{"formula": "interstitial H in amorphous InGaZnO4 of low density (4.75 g/cm³)", "case": "charge -1, with H bonded to Ga at 1.55 Å, and 2.73 Å from the nearest O", "xc": "r²SCAN", "remark": "a learned potential made the glass; this method's wavenumbers just missed their lab check", "highest harmonic wavenumber of H [cm-1]": 1958, "Bader charge of H [e]": -0.39}